Simulation summary

## Cs<sub>3</sub>PuSe<sub>8</sub>Y<sub>3</sub> (R-3m)
r²SCAN+rVV10 results
E<sub>hull</sub>: 24 meV/atom
cohesive energy: 4.66 eV/atom
crystallographic density D<sub>x</sub>: 5.02 g/cm3
ΔH<sub>f</sub> (incl. SOC): -1.955 eV/atom

## F<sub>6</sub>FrNaPb (P312)
DFT (r2SCAN) results
electron DOS effective mass: 1.2 m_0
electron effective density of states (Nc) at 300 K: 3.2e+19 per cm³
energy of the next conduction band above the lowest one: 4.09 eV
effective mass (holes): 5.0 m_0
effective hole mass for density of states calculations: 11 m_0
effective density of states in the valence band at 300 K: 9.4e+20 per cm³

## Rb2KNi2F7 (I4/mmm)
r²SCAN+U results
theoretical energy gap: 5.15 eV

## BaSm2O4 (Pnma)
DFT (r2SCAN) results
B<sub>0</sub>: 113 GPa

## La4BiSb2Te (P2/m)
r²SCAN+rVV10 results
Im ε<sub>inter</sub> at ħω = 3 eV: 10
Im ε<sub>inter</sub> at ħω = 5 eV: 10

## OsTc (P-6m2)
DFT (r2SCAN) results
ε<sub>1</sub> at 633 nm: 16
dielectric loss factor ε″ at 633 nm wavelength: 24

## Ag<sub>5</sub>Al<sub>5</sub>Ba<sub>2</sub> (Pmmm)
DFT (r2SCAN) results
unscreened Drude plasma energy: 4.45 eV
lowest of the three principal unscreened plasma energies: 3.42 eV
first (lowest) plasmon energy: 10.66 eV
localised surface plasmon Q factor (−ε<sub>1</sub>/ε<sub>2</sub>) for 633 nm light: 0.29
solar absorptance α<sub>s</sub> (opaque): 37 %
visible transmittance T<sub>vis</sub> at a film thickness of 10 nm: 24 %

## CaSc5 (Cm)
DFT (r2SCAN) results
density of states at the Fermi level: 0.75 per eV per atom